Calculated properties

Crystal & System & Method & Remark & Mean length of the stretching bonds [Å] \\
\hline
2×1-reconstructed (100) face of silicon with one hydrogen atom chemisorbed on every dimer atom & band of the C-H stretch of CH3 bonded to N (one mode per cell) at the reacting site after the step Si-H* + Hf(NEtMe)4 → Si-NEtMe* + HfH(NEtMe)3, slab model with a cell area of 1.2 nm² & rev-vdW-DF2 & the product may have lower forms & 1.105 \\